Simulation summary

| compound | symmetry | case | method | remark | result |
|---|---|---|---|---|---|
| α-Ca2SiO4 | #164 | (11-21) facet | DFT (r2SCAN) | - | surface formation energy 1.1 J m-2 |
| FeSbTe | #14 | - | strained cells' levels (r²SCAN, without spin-orbit coupling) | - | deformation potential Ξ of the conduction band 2.2 eV |
| AlGd3O6 | #2 | (-111) facet | DFT (r2SCAN) | - | surface formation energy 0.9 J m-2 |
| AlGa2Y6 | #71 | - | r²SCAN, for the best-conducting or the mean polarisation | above a zero of ε1 at 0.20 eV that is too damped to count | lowest plasmon energy for the electric field along the most conductive direction or averaged over directions 12.93 eV |